Q: What does PET-OMAD-S (machine-learned potential) give for the (0 1 0) facet of orthorhombic hafnium zirconium niobium nitride (Hf2Zr2NbN5) in Imm2 (4.5 Å thick film)?
A: The surface energy is 1.3 J/m^2.

Q: What does DFT (PBEsol) give for monoclinic intermetallic CaAg3Ga3(0 1 0) in P21/m (4.4 Å thick film)?
A: The surface energy is 0.9 J/m^2.

Task: estimate the DFT (PBEsol) result for tetragonal intermetallic WRu2Zn(1 1 0) in P4/mmm (4.3 Å thick film).
Answer: surface energy 2.5 J/m^2

Q: What does DFT-LDA give for tetragonal intermetallic InSn(1 1 0) in I41/amd (6.9 Å thick film) (remark: doubtful: it includes the strain energy of another functional's geometry)?
A: The surface energy is 0.5 J/m^2.